DFT results

According to vdW-DF2, an Ag_Cd center (site 3 of 3) in Rb2Cd5As4 (Cmcm) (1 of 20 replaced) has a calculated E_gap (HOMO-LUMO) of 0.000 eV. At the HSE06 level, SrCaPd6Ga (Cm) shows an electronic density of states near the Fermi level (within about 0.4 eV) of 0.251 states/eV per atom and a mixing energy relative to Ca2Pd6Ga and Sr2Pd6Ga in the C2/m structure of 2.971 meV per atom. According to HSE12, W substituting for Ta in TaRu3B (Pm-3m) (1 in 8) has an electronic density of states near the Fermi level (within about 0.4 eV) of 0.183 states/eV per atom. According to r²SCAN, the (0001) surface of MgIn6Sn2 (P-3m1) (9.9 Å film) (remark: doubtful: it includes the strain energy of another functional's geometry) has a surface energy σ of 0.44 J/m2. According to HSE06, the (100) facet of In5Cl3I2 (C2/m) (12.7-Å-thick slab) has an electron affinity (EA) of 2.98 eV. At the HSEsol level, Sc4PAsBi2 (P2/m) shows an electronic density of states near the Fermi level (within about 0.4 eV) of 0.201 states/eV per atom. At the PBEsol level, a (111) film of TiAl3 (~11 Å thick, outermost Al replaced by Co) shows an electron work function of 4.19 eV. At the LDA level, a sheet of CdAlCl4 (P-1) (number of layers: 2) shows an electron band mass of 0.83 m0. At the BLYP level, MoGeO2 (R-3m) shows an electronic density of states near the Fermi level (within about 0.2 eV) of 0.338 states/eV per atom and a mean Fermi velocity ⟨vF⟩ of 6.193 10⁵ m/s. At the TM level, the (010) facet of HgGa2Se2 (C2/m) (9.3-Å-thick slab) (remark: doubtful: it includes the strain energy of another functional's geometry) shows a surface energy σ of 0.55 J/m2. According to HSE06, Sc4Cu4PO7 (P-6m2) (pair in the middle configuration) (remark: doubtful: the cells may be in different spin or electronic states, so their differences needn't come from the stated change) has a calculated largest spacing between adjacent energy levels near the Fermi level of 2.221 eV, a calculated E_gap (HOMO-LUMO) of 0.000 eV, a M_tot per cell of 0.500 Bohr magnetons and a largest local magnetic moment (spin contribution) of 0.078 Bohr magnetons. At the HSE06 level, Y4SiPSe2 (P2/m) shows a compression modulus of 79 GPa.